C<sub>8</sub>H<sub>20</sub>NiO<sub>4</sub>P<sub>2</sub>S<sub>4</sub> in P2<sub>1</sub>/c, No. 14; r2SCAN+rVV10 shifted to the HSE06 gap; E<sub>onset</sub> (direct absorption, α = 1/μm): 3.66 eV; calculated optical absorption onset relative to E<sub>g</sub>: 0.13 eV; E<sub>onset</sub> (direct absorption, α = 10/μm): 5.50 eV; direct-transition absorption coefficient α(589 nm): 0.00 per μm; limiting efficiency of a 0.5-micrometre-thick solar cell based on the direct absorption spectrum: 0.5 %